m-HfO2, complex formed by a substitutional Sn impurity at the Hf site and a substitutional Nb impurity at the Hf site, charge -2, spin 1/2, about C1 symmetry, nucleus: Hf with 7 O at 2.06 to 2.26 Å, 3.42 Å from the atom with the most spin / HSE06 / net unpaired spin inside the atomic Voronoi polyhedron 0.004 electrons / atomic d spin population ρd (PAW sphere) 0.004 electrons
m-ZrO2, complex formed by a substitutional Nb impurity at the Zr site and a substitutional C impurity at the O site, charge -2, spin 1/2, on the O site with 4 Zr at a mean 2.21 Å, about C1 symmetry, nucleus: Nb with 1 C at 2.02 Å and 6 O at 2.10 to 2.33 Å, part of the defect and with the most spin / DD-PBE0 on HSE06 geometries / net unpaired spin inside the atomic Voronoi polyhedron 0.713 electrons
3C-SiC, substitutional Ag impurity at the Si site, 3C polytype, charge +1, spin 1, about C3v symmetry, nucleus: Si with 4 C at 1.88 to 1.89 Å, 1.88 Å from the atom with the most spin, mean of 3 alike / PBEsol on HSE06 geometries / net unpaired spin inside the atomic Voronoi polyhedron 0.005 electrons
β-Si3N4, substitutional Ag impurity at the Si site, charge -2, spin 1/2, about Cs symmetry, nucleus: Si with 4 N at 1.66 to 1.75 Å, 3.13 Å from the atom with the most spin / DD-PBE0 on HSE06 geometries / net unpaired spin inside the atomic Voronoi polyhedron 0.003 electrons